First-principles data

With an optimally tuned hybrid (PBE-based, with a spin-orbit correction), we obtain for Ag2 P1 Rb1 S4 (I$\bar{4}$2m, #121) a calculated excess of the least direct gap over the band gap, by the optimally tuned hybrid of 0.46 eV. Calculations on O5 V2 (C2/m, #12) with an optimally tuned hybrid (PBE-based) yield a calculated excess of the least direct gap over the band gap, by the optimally tuned hybrid of 0.41 eV, a tuned share of exact exchange at short range of 20.5 % and a spread of the Wannier function that it's tuned on of 1.02 Å². Calculations on Hf1 N5 Sc1 Ti2 (Cm, #8) with an optimally tuned hybrid (PBE-based, with a spin-orbit correction) yield a calculated excess of the least direct gap over the band gap, by the optimally tuned hybrid of 0.29 eV. With an optimally tuned hybrid (PBE-based, with a spin-orbit correction), we obtain for Ge1 Li2 Pb1 S4 (I$\bar{4}$2m, #121) a calculated excess of the least direct gap over the band gap, by the optimally tuned hybrid of 0.05 eV.